DFT results

Within MEAM (force field), Co5Cu [P-6m2] is found to have a volume of 11.2 Å³/atom.

Within PET-OMat-S (machine-learned potential), LiFeS2 [C2/m] (remark: not the ground state) is found to have an elastic Debye temperature of 409.6 K.

Within SevenNet-l3i5 (machine-learned potential), InGaPBi [Cm] is found to have a formation energy of -0.09 eV/atom.

Within GFN1-xTB (tight binding), ordered In0.25Ga0.75N [P3m1] is found to have a volume of 13.9 Å³/atom.